According to r²SCAN, La2NiSi (Pmmn, orthorhombic) has an area-averaged γ of the equilibrium crystal shape (ECS) of 0.93 J/m2, a Wulff area fraction of the main facet family of 35 %, an ECS flatness of 1.35, an elongation of the Wulff shape of 1.02, a sphericity of the equilibrium crystal shape of 0.91 and a ΔE_f (5 nm particle) of -0.433 eV atom⁻¹. According to r2SCAN+rVV10, Ca3MoO6 (R-3) has a vertical energy gap from the conduction band edge to the next band up of 0.19 eV, a smallest energy separation to the next band among states near the valence band maximum of 0.01 eV, a m_h* along the lightest direction of 4.66 m_e, a highest hole effective mass in any crystal direction of 6.52 m_e, an energy separation between the VBM and the opposite-spin valence band edge of 0.00 eV and an energy separation between the highest and second-highest valence bands at the VBM k-point of 0.15 eV. According to r²SCAN, Zr13Hg6N8 (0001) (P-3m1, trigonal) has a surface energy γ of 0.84 J/m2. At the r²SCAN level, SrPb4Bi5Cu5O10Se5 (P4/n, tetragonal) shows a K_0 of 41 GPa. At the r²SCAN level, Pt2ZnAl (I4/mmm, tetragonal) shows a density ρ of 14.11 g cm⁻³, an energy above the convex hull of competing phases of 27 meV atom⁻¹, a cohesive energy per atom of 4.96 eV atom⁻¹ and a density of states at the Fermi level of 0.20 per eV per atom. According to r2SCAN+rVV10, Hf9PdZn3Pb (P63/mmc, hexagonal) has an elongation of the Wulff shape of 1, an ECS flatness of 1.08, a Wulff area fraction of the main facet family of 38 %, an area-averaged γ of the equilibrium crystal shape (ECS) of 1.76 J/m2, a ΔE_f (5 nm particle) of 0.167 eV atom⁻¹ and a sphericity of the equilibrium crystal shape of 0.96. At the r²SCAN level, Ti2Cu4Pb (Cmcm) shows an atomic volume of 16.5 Å³/atom. According to r2SCAN+U, Ca8VMo7O32 (P-4, tetragonal) has an atomic volume of 12.9 Å³/atom. According to PBE0, CaAl2O4 (P21/m) has a calculated lowest direct bandgap of 7.66 eV, a density ρ of 3.64 g cm⁻³ and an energy above the convex hull of competing phases of -1 meV atom⁻¹. When CaAl2O4 (P21/c) is measured, the density is 2.98 g/cm³. According to r²SCAN, the (101) surface of TiTa2Fe2CoAs3 (Imm2) (no spin) (remark: may be polar) has a surface energy γ of 2.20 J/m2. At the r²SCAN level, CaPd2Ga (110) (Fm-3m, cubic) shows a surface energy γ of 0.59 J/m2. At the r2SCAN+D4 level, Pt3Ag2B (Cmcm) shows a magnetic moment of 0.00 μB/atom. According to r²SCAN, SrZrTiTaN4 (R3m, rhombohedral) has an elastic shear modulus of 145 GPa and a Young's modulus E of 358 GPa. According to GGA-PBEsol, HgHfO3 (Pnma) has a heat of formation of -2.18 eV atom⁻¹. According to r2SCAN+rVV10, against HSE06's band edges, interstitial H in ZnBeTe2 (R3m, rhombohedral) has a donor ionization energy of 2.07 eV, an acceptor level above the VBM of 0.52 eV, a deepest defect level measured from the nearest band edge of 0.52 eV and a defect formation energy of interstitial hydrogen in the +1 charge state for E_F at the top of the valence band of 1.54 eV. According to r2SCAN+rVV10, CaAu2O2 (100) (I41/amd, tetragonal) has a VBM depth below vacuum of 4.65 eV. According to r²SCAN, CuNi14CoTh16N32 (I4/m, tetragonal) (remark: the magnetic order is undecided) has a site magnetic moment (max.) of 1.38 μ_B, a magnetization of 0.03 T, an absolute value of the spin polarization at E_F of 36 % and a magnetic energy difference ΔE = E_other − E_FM (lowest-energy other order) of -3 meV per magnetic atom. According to r²SCAN, RbKNaGaCl6 (P21) has an elastic shear modulus of 8 GPa and a Young's modulus E of 20 GPa. At the r2SCAN+rVV10 level, Rb2SnS3 (Cmc21, orthorhombic) shows a heat of formation of -1.08 eV atom⁻¹. According to r2SCAN+U, the (01-12) surface of Ni4MnGe3O12 (R-3) has a surface energy γ of 1.34 J/m2. According to r²SCAN, MgSbF5 (P21/c) has a density ρ of 4.17 g cm⁻³, an energy above the convex hull of competing phases of 39 meV atom⁻¹ and a cohesive energy per atom of 4.26 eV atom⁻¹. According to r²SCAN, KBa7V4O16TeI (Cm, monoclinic) has a K_0 of 33 GPa. At the r²SCAN level, TiBeP (11-20) (P63/mmc, hexagonal) shows an E_vac − E_F of 4.50 eV. At the HSE level, BaCaZrF8 (C2/c, monoclinic) shows a calculated lowest direct bandgap of 8.26 eV, a density ρ of 4.66 g cm⁻³ and an energy above the convex hull of competing phases of 6 meV atom⁻¹. At the r2SCAN+rVV10 level, Ca2Sn5Te8 (001) (P4/mmm, tetragonal) shows an E_vac − E_F of 5.11 eV. At the RPBE level, YNi4P4 (001) (P4/mmm, tetragonal) shows a DFT-RPBE adsorption energy E_ads of H of -0.14 eV. At the r2SCAN+U+rVV10 level, CuMg(OH)3 (P212121, orthorhombic) shows an elastic shear modulus of 22 GPa and a Young's modulus E of 57 GPa. At the r²SCAN level, PbAl2S3 (0001) (P-31m, trigonal) (same orientation, cut at a different position) (remark: may be polar) shows a surface energy γ of 0.53 J/m2. According to r2SCAN+rVV10, the (0001) surface of NaLaTe2 (R-3m) (remark: may be polar) has a surface energy γ of 0.89 J/m2. At the r²SCAN level, Ba2GaSbO6 (311) (Fm-3m, cubic) shows a VBM depth below vacuum of 4.73 eV. At the r²SCAN level, keithconnite (Pd20Te7) shows a K_0 of 124 GPa. According to r²SCAN, the (0001) surface of Ti8Ga2C4Bi3 (R3m) has a surface energy γ of 0.05 J/m2.